Computed values

Zr3Ir2PdAl3 (P-62m), (10-10) surface, 6.2 Å film | HSE06 | work function Φ: 3.65 eV
Ir₂Rh (P3̄m1), (101̄1)-oriented surface, slab thickness = 11.0 Å | HSE06 | work function Φ: 5.33 eV
LaPdSb₂, slab model of the (100) surface, thickness ~9 Å, Bi replacing the outermost Sb atoms | rev-vdW-DF2 | work function Φ: 3.80 eV
Mg₂Sc₂Ag₃ (R3̄m), (101̄1)-oriented surface, slab thickness = 8.1 Å | BLYP | work function Φ: 2.64 eV
Mg₃PtAl₃Ge₂ (P6̄2m), (101̄0)-oriented surface, slab thickness = 17.5 Å | r2SCAN+SOC | work function Φ: 3.95 eV
BaInP (Pnma), (100)-oriented surface, slab thickness = 15.2 Å | SG4 | work function Φ: 3.37 eV
NbWMo₂C₂ (P2₁), (001)-oriented surface, slab thickness = 18.2 Å | r2SCAN+D3(BJ) | work function Φ: 3.88 eV
Sc₆IrAg₅ (Cmmm), (010)-oriented surface, slab thickness = 14.3 Å | r2SCAN+D3(BJ)+SOC | work function Φ: 3.70 eV
IrGaGe2 (Cmcm), (110) surface, 7.1 Å film | r2SCAN+SOC | work function Φ: 4.48 eV
NiSn₂ (Pnma), (010)-oriented surface, slab thickness = 4.0 Å | LDA | work function Φ: 4.68 eV
Nb₄W₃Mo₄, slab model of the (110) surface, about 9 Å thick, orientation given in the ordered crystal's axes, with tantalum in place of the outermost tungsten | HSEsol | work function Φ: 4.33 eV
Ru₂Ir₂CuAl₃ (R3̄m), (101̄0)-oriented surface, slab thickness = 3.6 Å | LDA | work function Φ: 4.45 eV
MnCuGa (P-6m2), (11-20) surface, 4.1 Å film | HSEsol | work function Φ: 4.45 eV
SrCaAuAl (Amm2), (110)-oriented surface, slab thickness = 10.9 Å | MS-PBEl | work function Φ: 2.95 eV
La₈Zn (I4/mmm), (110)-oriented surface, slab thickness = 22.6 Å | HSEsol | work function Φ: 2.90 eV
La₃Cu₂Zn₇ (C2/m), (100)-oriented surface, slab thickness = 8.8 Å | r2SCAN | work function Φ: 3.11 eV